{"compound": "(111)-oriented bixbyite In2O3 with a hydroxylated surface (bridging OH: 3.4 nm⁻²)", "system": "band of the O-H stretch of OH bonded to two In (one mode per cell) at the reacting site before the step O-H* + HfCl4 → O-HfCl3* + HCl, lateral cell size 1.8 nm²", "method": "r²SCAN+rVV10", "average length of the stretching bonds [Å]": 0.962, "k∥ (Cartesian, interatomic, along the bond) [eV/Å²]": 50.1}
{"compound": "the aqueous cleavage of the B-F bond of [B(OH)F2-F]⁻ by water", "system": "3 further explicit waters, in pure water, dissociative path", "method": "DLPNO-CCSD(T)/CBS//B3LYP-D4 plus ωB97M-V/SMD solvation", "remark": "this method missed its lab check", "ΔG of the reactant complex vs. separated reactants (25 °C) [kJ mol⁻¹]": 17.6, "free-energy change at 25 °C from the separated reactants to the intermediate with the bond broken and the site left vacant [kJ mol⁻¹]": 86.6, "G(product complex) − G(separated reactants) at 25 °C [kJ mol⁻¹]": 44.0}
{"compound": "amorphous SiO2 film surface with an areal OH density of 4.1/nm²", "system": "reaction O-H* + MoO2Br2 → O-MoO2Br* + HBr at a full inhibitor layer of bis(dimethylamino)dimethylsilane (bound by SiMe2(NMe2)2 + H* → SiC4H12N* + C2H7N; 2.1 per nm²), less one molecule per cell,, surface cell area 1.45 nm², p = 10 Pa", "method": "transition-state theory on rev-vdW-DF2//r²SCAN+rVV10", "remark": "not checked against measurements; a higher saddle may lie on the way; an unconfirmed saddle; one patch of a glass that a learned potential made; the reference layer relaxed to a lower form; the slab has a lower form; with estimated vibrations", "log₁₀ of the net reaction rate per surface site (s⁻¹) at 250 °C, side reactions ignored": -2.3, "log₁₀ of the net reaction rate per surface site (s⁻¹) at 400 °C, side reactions ignored": -2.1, "log₁₀ of the net reaction rate per surface site (s⁻¹) at 550 °C, side reactions ignored": -1.9}
{"compound": "initially bare InP(110), after adsorbing 6.1 HCl per nm²", "system": "removal of one surface atom as InCl3(g), 1.47 nm² cell", "method": "r²SCAN+rVV10", "remark": "not checked against measurements; a rebuilt layer, which a real surface needn't reach; an upper bound", "minimum removal energy over the sites sampled, any ligands coming from the surface [eV]": 3.60}
{"compound": "cubic yttria", "space_group": "Ia-3, #206", "system": "nitrogen at the oxygen position, charge 0, spin 1/2, about C1 symmetry, nucleus: N with 4 Y at 2.29 to 2.42 Å, part of the defect and with the most spin", "method": "DD-PBE0 on HSE06 geometries", "¹⁴N isotropic hyperfine coupling constant [MHz]": 12.3, "¹⁴N anisotropic hyperfine constant b (A∥ = a + 2b) [MHz]": 36.0, "¹⁴N NQCC [MHz]": 6.57, "Voronoi spin population of the atom [electrons]": 0.866}
{"compound": "wurtzite AlN", "space_group": "P63mc", "system": "vacancy of Al next to a vacancy of N, charge +1, spin 1/2, about C1 symmetry, nucleus: Al with 4 N at 1.86 to 1.89 Å, 1.86 Å from the atom with the most spin", "method": "hybrid DFT (HSE06)", "remark": "the isotropic part lacks core polarization", "aluminum-27 A-tensor principal value closest to zero [MHz]": -26.2, "intermediate-magnitude principal value of the ²⁷Al hyperfine tensor [MHz]": -30.2, "principal ²⁷Al hyperfine coupling of largest magnitude [MHz]": -30.8}
{"compound": "bare W(110)", "system": "reaction AlMe3 → AlMe2* + Me* (AlMe3 = trimethylaluminium) at a full inhibitor layer of butanethiol (bound by BuSH → C4H9* + S* + ½ H2; 2.7 per nm²), 1.48 nm² cell", "method": "r²SCAN+rVV10", "remark": "not checked against measurements; the inhibitors move aside, over an unknown barrier", "reaction energy to the adsorbed products, relative to the separated reactants [eV]": -0.93}
{"compound": "In-Ga-Zn oxide (amorphous, 2:1:1 metal atomic ratio)", "system": "O atom (neighbours Zn at 2.07 Å (which has 4 O), In at 2.16 Å (4 O), In at 2.21 Å (6 O), In at 2.24 Å (6 O); 3.97 Å from the defect) at an O vacancy holding one H (charge 0; as H on metal; the missing O was bonded to 3 In and 1 Zn; nearest metals In at 1.8 Å, Zn at 2.1 Å, In at 2.2 Å, In at 2.4 Å and Ga at 3.3 Å)", "method": "LAK on r²SCAN geometries", "remark": "a learned potential made the glass; it may ionize in a larger cell; this form is never the stable one in HSE06", "spin-up minus spin-down s-electron count in the atomic PAW sphere [electrons]": 0.003, "atomic p spin population (PAW sphere) [electrons]": 0.035}
{"compound": "free-standing (0001) film of 10 cation layers cut from layered hexagonal (P63/mmc) GaN", "system": "pristine surface, indexed using lattice parameters 3.3, 3.3 and 4.7 Å", "method": "r²SCAN+rVV10", "remark": "not checked against measurements; the k-mesh can miss a band edge", "electron affinity from the bulk CBM, averaged over both surfaces [eV]": 3.16}
{"compound": "monoclinic hafnia", "space_group": "P21/c, #14", "system": "hydrogen-nitrogen pair (H_i–N_i), total spin moment of 0 μB in the +2 charge state and 1 μB in the +1 charge state, with a metastable structure in the +2 charge state", "method": "HISS", "remark": "one charge is never the lowest (negative U); one vibration describes it poorly; such values missed their lab check", "mean number of phonons emitted (Huang–Rhys factor) on relaxing in charge state +2 from the charge +1 geometry": 54, "effective phonon energy at charge +2, +2/+1 configuration coordinate [meV]": 52, "effective phonon energy at charge +1, +2/+1 configuration coordinate [meV]": 39}
{"compound": "monoclinic HfO2 (P21/c) alloyed with Si and Ce at 6.25% and 6.25% of the metal sites, respectively", "system": "stress-free, Hf28Si2Ce2O64 SQS supercell, one configuration", "method": "hybrid DFT (HSE06)", "average clamped static dielectric constant": 17.8, "lowest principal static κ at fixed strain": 15.5, "second-largest principal static permittivity at constant strain": 17.9, "ε_max^S (static, largest principal value)": 20.0}
{"compound": "Ti at the Σ13 (320)[001] symmetric tilt grain boundary in fcc Cu", "system": "one solute atom per 0.69 nm²", "method": "DFT (r2SCAN)", "remark": "not checked against measurements", "segregation energy to the free surface, referenced to a substitutional solute in bulk Cu, without solute migration to another surface site after cleavage (negative favours segregation) [eV]": 0.21}
{"compound": "CH2NH2* → CH2* + NH2* on TiSi2(021) (C49, Si-term., a < c < b)", "method": "optB88-vdW//rev-vdW-DF2", "remark": "the same calculation in rev-vdW-DF2 missed its lab check", "forward barrier Ea,fwd, referenced to the adsorbed reactant [eV]": 1.49}
{"compound": "product complex of the vapor-phase ligand redistribution NbF5 + AlI3 → NbF4I + AlFI2", "system": "singlet state", "method": "r²SCAN-D4//ωB97X-D3(BJ)", "remark": "not checked against measurements", "enthalpy relative to the separated reactants at 298 K [kJ mol⁻¹]": -125.5}
{"compound": "ferroelectric Pca2_1 Hf0.5Zr0.5O2(001) film sandwiched between Ti-terminated TiN(111) electrodes under short-circuit conditions", "system": "8 cation planes thick, ordered alloy, rock-salt TiN strained to fit the film, abrupt single-domain model, polarization counted from cubic fluorite, with 1 O added for each outermost cation at its top interface, polarized toward the top interface", "method": "RPBE on r²SCAN+rVV10 geometries", "remark": "not checked against measurements; the reference film became distorted at an interface; includes any change in the interface's reconstruction", "formation energy of the O-rich interface from the stoichiometric one, referenced to O2 at 0 K without correction [eV per O added]": -4.48}
{"compound": "Cr interstitial within a freestanding 2H-MoTe2 monolayer", "method": "hybrid DFT (HSE06)", "remark": "such sites, shapes and spins missed their lab check", "total spin moment, charge state +2 [Bohr magnetons]": 0.0, "nearest-neighbor distance of the Cr atom (to Mo) in the +2 charge state [Å]": 2.39, "Bader charge of the Cr atom in charge state +2 [e]": 0.58, "nearest-neighbor distance of the Cr atom (to Mo) in the +1 charge state [Å]": 2.41, "Bader charge of the Cr atom in charge state +1 [e]": 0.63, "total spin moment, charge state 0 [Bohr magnetons]": 2}
{"compound": "bare buckled-dimer Ge(100), p(2×2) cell, following hydrogen adsorption to 3.1 × 10¹⁴ cm⁻²", "system": "lateral cell area of 1.28 nm²", "method": "r²SCAN+rVV10", "remark": "this method missed its lab check on level shifts", "surface-modification-induced change in vacuum level relative to the electrostatic potential at the slab center [eV]": -0.06}
{"compound": "polar orthorhombic (Pca2_1) HfO2, La on 3.12% of cation sites, Sc on 3.12% of cation sites, compensating O vacancies on 1.56% of O sites", "system": "no applied stress, random alloy modelled by one Hf30LaScO63 SQS, single-domain, axis convention: 1 the longest axis, 3 parallel to P on the fluorite-referenced branch", "method": "r²SCAN+rVV10", "remark": "not checked against measurements", "piezoelectric strain coefficient d33 [pm/V]": -2.3, "piezoelectric strain coefficient d31 [pm/V]": -2.1, "piezoelectric strain coefficient d32 [pm/V]": -2.6, "piezoelectric strain coefficient d15 [pm/V]": -2.5, "piezoelectric strain coefficient d24 [pm/V]": 5.9, "effective piezoelectric coefficient d33,f of a clamped film along c [pm/V]": -3.72}
{"compound": "layered hexagonal (held flat) Al0.67Sc0.33N with Hf on 18.8% of the cation sites and compensating vacancies on 6.25% of the cation sites", "system": "stress-free, one quasi-random Al20Sc16Hf9N48 cell", "method": "r²SCAN+rVV10", "remark": "not checked against measurements", "relative energy with respect to the wurtzite phase [meV per formula unit]": 14.8}
{"compound": "antipolar orthorhombic (Pbca) ZrO2", "system": "stress-free", "method": "DFT (r2SCAN)", "remark": "not checked against measurements", "relative energy (polar Pca2_1 phase = 0) [meV per formula unit]": -10.0}
{"compound": "amorphous In-Ga-Zn oxide (In:Ga:Zn = 2:3:1)", "system": "O atom (bonded to 2 Ga and 1 Zn; 2.05 Å from the defect) at an O vacancy (charge +2; the missing O was bonded to 1 In, 2 Ga and 1 Zn; nearest metals Ga at 1.9 Å, Ga at 2.2 Å, Zn at 2.3 Å, In at 2.7 Å and Ga at 3.0 Å)", "method": "DFT (r2SCAN)", "remark": "not checked against measurements; a learned potential made the glass; without the cell's charged background, about 0.2 eV higher per unit of positive charge; with the core hole its sign may differ", "initial-state ΔBE(O 1s) vs. the O mean in the defect-free film [eV]": 0.76, "initial-state O 1s core-level binding energy shift relative to the same atom in the defect-free structure [eV]": 0.99}
{"compound": "reaction C2H4(a) → CH2CH(a) + H(a) on PtSi(011), Si termination, b < a < c axis convention", "method": "optB88-vdW//rev-vdW-DF2", "remark": "the same calculation in rev-vdW-DF2 missed its lab check", "forward barrier Ea,fwd, referenced to the adsorbed reactant [eV]": 1.72, "energy of the activated complex relative to the reactant in the gas phase [eV]": -0.05}
{"compound": "3C-silicon carbide", "space_group": "F-43m, #216", "system": "selenium at the carbon position, defect charge +1, spin moment 1 μB, phonon-electron scattering not included", "method": "HSE06 (partly with r²SCAN force constants) + T-matrix and Boltzmann transport", "remark": "the same calculation in r2SCAN missed its lab check on dopants that give free carriers; the defect's scattering is probably a little low; leaves out scattering by the defect's spin or reorientation; may not be converged in the phonon mesh", "lattice thermal conductivity (LTC) with 1 × 10^17 defects/cm^3 at T = 300 K [W/m-K]": 537, "phononic thermal conductivity at 300 K with 1 × 10¹⁸ defects per cubic centimeter [W/m-K]": 511, "phonon thermal conductivity at 300 K and a defect density of 1 × 10¹⁹ cm⁻³ [W/m-K]": 406, "lattice heat conductivity for 1 × 10²⁰ defects per cubic centimetre at 300 K [W/m-K]": 221}
{"compound": "β-Si3N4(0001) slab with 6.0 NH2 and 6.0 NH surface sites per nm²", "system": "reaction N-H* + SiH2Cl2 → N-SiHCl2* + H2 (first ligand exchange), periodic cell with a 1.50 nm² cross section", "method": "HSE06-D3(BJ)//r²SCAN+rVV10", "remark": "not checked against measurements; other bonds change too", "reaction energy with reactants and products at infinite separation [eV]": -1.09, "reaction energy ΔEr before product desorption, referenced to the separated reactants [eV]": -1.17, "energy of desorption of the volatile reaction product [eV]": 0.08}
{"compound": "a-InGaZnO4 (cooling rate 270 K/ps)", "system": "In atom (bonded to 6 O; 2.57 Å from the defect) at an O vacancy holding one H (charge -1; as H on metal; the missing O was bonded to 2 In and 1 Ga; nearest metals Zn at 1.7 Å, In at 2.0 Å, In at 2.5 Å, Zn at 3.0 Å and Ga at 3.5 Å)", "method": "LAK on r²SCAN geometries", "remark": "such values missed their lab check, which had only other elements; a learned potential made the glass; it may ionize in a larger cell; metals trap two of the electrons, and in HSE06 such forms are almost never as stable as charge +1; the sign means little, as η is near 1", "¹¹⁵In NQCC (C_Q) [MHz]": -304}
{"compound": "gaseous ZnCl2(OMe2)", "system": "name: dichloro(dimethyl ether)zinc", "method": "ωB97M-V//ωB97X-D3(BJ)", "Zn 4s component of the MO hosting the attached electron after dissociation of the anion [%]": 57, "Cl 3p component of the MO hosting the attached electron after dissociation of the anion [%]": 23, "excess-electron MO character beyond the occupied free-atom AO shells in the dissociated anion [%]": 17, "spatial extent (rms radius) of the excess-electron orbital in the fragmented anion [Å]": 2.1}
{"compound": "CCHCC adsorbed on Al/Ir-terminated IrAl(110)", "method": "optB88-vdW//rev-vdW-DF2", "remark": "the same calculation in rev-vdW-DF2 missed its lab check", "formation energy with CH4(g) and H2(g) as reference states [eV]": 6.67}
{"compound": "zinc-blende gallium arsenide", "system": "hydrogen at the arsenic position, q = -2, H relaxed off-site to a vacancy–interstitial-like geometry, no electron–phonon scattering, defect density 1e20 cm⁻³", "method": "r²SCAN + T-matrix and Boltzmann transport", "remark": "this method missed its lab check on dopants that give free carriers; the defect's scattering is probably a little low; may not be converged in the phonon mesh; rough, as an atom is too loosely held to be harmonic", "phonon thermal conductivity at 200 K [W/m-K]": 12.5, "phonon thermal conductivity at 400 K [W/m-K]": 9.13, "phonon thermal conductivity at 600 K [W/m-K]": 7.28}
{"compound": "the gas-phase dissociative electron attachment e⁻ + Hf(NMe2)2(NEtMe) → Hf(NMe2)(NEtMe)⁻ + NMe2", "method": "B2GP-PLYP-D3(BJ)//ωB97X-D3(BJ)", "remark": "not checked against measurements", "thermodynamic threshold energy at 0 K [eV]": 3.88}
{"compound": "an isolated pair of neutral Zr atoms", "system": "lowest electronic state found, relative to the separate atoms", "method": "scalar-relativistic PBE0", "remark": "not checked against measurements", "interatomic potential energy U(r) at r = 0.8 Å [eV]": 491.2, "interatomic potential energy U(r) at r = 0.9 Å [eV]": 309.3, "interatomic potential energy U(r) at r = 1 Å [eV]": 195.7, "interatomic potential energy U(r) at r = 1.1 Å [eV]": 123.2, "interatomic potential energy U(r) at r = 1.2 Å [eV]": 77.89, "interatomic potential energy U(r) at r = 1.3 Å [eV]": 48.34}
{"compound": "the gas-phase dissociative ionization e⁻ + GeH2(OMe) → GeH(OMe)⁺ + H + 2 e⁻", "method": "CCSD(T)//ωB97X-D3(BJ)", "remark": "not checked against measurements", "thermodynamic threshold energy at 0 K [eV]": 10.57}
{"compound": "the reaction CH2NC(CH3)NCH* → CH2NC(CH3)NC* + H* on Ni-terminated δ-Ni2Si(100) (axes b < a < c)", "method": "r²SCAN+rVV10//rev-vdW-DF2", "remark": "not checked against measurements", "ΔE_rxn (species adsorbed separately) [eV]": 0.25}